Computed values

We ran PET-OMat-S (machine-learned potential) on BaBr3Fe4P3Sr (Amm2) and found that its atomic volume is 22.8 Å³/atom.
We ran PBE+D3(BJ) on CdI2-type HfS2 (biaxially strained by -1% in the (0001) plane) and found that its unit-cell parameter a is 3.569 Å and its c is 5.768 Å. In experiments on unstrained HfS2 (hexagonal, P-3m1), a = 3.64, c = 5.84 Å.
When H4Li2Pt (I4/mmm) is calculated with SevenNet-0 (machine-learned potential) (remark: doubtful: it relaxed to a cell whose proportions differ from the given one's by over 8%), the heat of formation is -0.41 eV per atom.
We ran PBE on the (11-20) facet of ScSe2Tl (R-3m) (slab thickness = 5.8 Å) (remark: doubtful: it includes the strain energy of another functional's geometry) and found that its specific surface energy is 0.58 J/m².
When La at the Zr position (La_Zr) (site 1 of 2) in HfO8Zr3 (P-4m2) (La doping level: 16.7%) is calculated with PBEsol (remark: doubtful), the net spin magnetisation per cell is 0.074 Bohr magnetons and the maximum local spin moment is 0.006 Bohr magnetons.
We ran PBE+D3(BJ) on Sn2SeS3 (P-3m1) and found that its total (electronic + ionic) dielectric constant is 16.7.
When the (001) facet of C3NbTa2 (I4/mmm) (slab thickness = 20.0 Å) is calculated with PW91 (remark: doubtful: it includes the strain energy of another functional's geometry), the specific surface energy is 1.32 J/m².
When BaCd11 (I4_1/amd) is calculated with r2SCAN (remark: doubtful: the average over energy may be far from the value at the Fermi level itself, and can even change the other way), the mean density of states in a window of roughly ±0.4 eV centred on E_F is 0.260 states/eV per atom.
When the (11-20) surface of L11 PtCu (R-3m) (5.5 Å film) is calculated with LDA, the workfunction is 5.37 eV.
We ran HSE06 on an atomically thin sheet of BiSb2ScTe6 (Cm) (1-layer-thick film) and found that its calculated electronic band gap is 1.31 eV.
We ran PBE+D3(BJ) on P substituting for As in LiBeAs (P4/nmm) (1 in 8) (remark: doubtful: it includes the strain energy of another functional's geometry) and found that its ΔE_sub is -0.35 eV.
We ran rev-vdW-DF2 on a sheet of 2H-WSSe (P63mc) (1 layer) (remark: doubtful) and found that its electron affinity is 3.37 eV.
When Sb at the Si position (Sb_Si) in As4Be2GeSi (I-4) (site fraction 1/5) is calculated with PBE0 (remark: doubtful: the k-mesh, or the interpolation on it, may be too coarse), the calculated maximum bandgap in the neighbourhood of the Fermi energy is 1.300 eV.
When a neutral missing C atom (v_C) in CNbTi (P3m1) (calculated in a cell of 27 atoms) is calculated with r2SCAN, the mean density of states in a window of roughly ±0.4 eV centred on E_F is 0.716 states/eV per atom.
When the (11-20) surface of VCrMo2N4 (P-3m1) (7.0 Å film) is calculated with PBE (remark: doubtful), the workfunction is 3.98 eV.
When Li5O5Ta (C2/m) is calculated with PBEsol, the calculated maximum bandgap in the neighbourhood of the Fermi energy is 3.813 eV and the calculated energy separation between the highest filled and lowest empty states is 3.813 eV.
We ran SevenNet-0 (machine-learned potential) on the (11-20) surface of TiAs (P63/mmc) (9.1 Å film) and found that its specific surface energy is 1.16 J/m².
When C5Si3 (P-43m) is calculated with PBEsol, the unit-cell parameter a is 4.183 Å.
We ran PBEsol on an atomically thin sheet of Hf3SSe5 and found that its electron affinity is 5.02 eV.
We ran PBE on a neutral missing Ga atom (v_Ga) in As2BGa (R3m) (calculated in a cell of 28 atoms) and found that its calculated energy separation between the highest filled and lowest empty states is 0.000 eV.
When S5Se5Sn4V (Cm) is calculated with PBE+D3(BJ), the maximum local spin moment is 1.057 Bohr magnetons.
We ran PBE on the (11-20) surface of CdSiNSb (P3m1) (9.8 Å film) and found that its ionization potential is 4.72 eV.
When Cu3NbSSe3 (R3m) is calculated with HSE06, the calculated electronic band gap is 2.29 eV.
When a sheet of WS3 (P4/ncc) (2 layers) is calculated with r2SCAN, the electron affinity is 4.75 eV.